Calculated properties

When Ba$_{3}$Sr$_{2}$CaF$_{6}$ in C2/m is calculated with r2SCAN, the mass density is 3.706 g cm⁻³, the average distance from each atom to its closest neighbor is 2.451 Å, the unit-cell parameter a is 7.667 Å, the b is 13.31 Å, the unit-cell parameter c is 6.991 Å and the ∠(a, c) of the conventional cell is 111.3 °.
We ran r2SCAN on LaInSe$_{2}$ in Amm2 and found that its ΔH$_{f}$ is -1.6 eV atom⁻¹.
When V$_{3}$MoRu$_{2}$ in P4/mmm is calculated with r²SCAN+SOC, the DOS within ~0.2 eV of E$_{F}$ is 0.906 states/eV per atom.
We ran MACE-MPA-0 (machine-learned potential) on YScAl4 in F-43m and found that its ΔH$_{f}$ is -0.5 eV atom⁻¹.